Li8Ba2BiSb3 (lithium barium bismuth antimonide) (Pm) by HSE06 (remark: doubtful: it includes the strain energy of another functional's geometry) => mixing energy relative to Li4BaBi2 and Li4BaSb2 in the R-3m structure 0.787 meV/atom